Computed values

Compound, System, Method, Remark, P-H bond distance [angstrom], d_min(P–In) [angstrom], Longest P–In bond length [angstrom]
clean InP(110), "surface P atom (bonded to H and 3 In; 0.4 Å below the adsorbate-free surface's top heavy atom) beside the adsorbed product of the step NH3 → NH2* + H* (NH3 dissociates at a bond to H), coverage 0.68 per nm²", r2SCAN+rVV10, the product may have lower forms, 1.42, 2.53, 2.66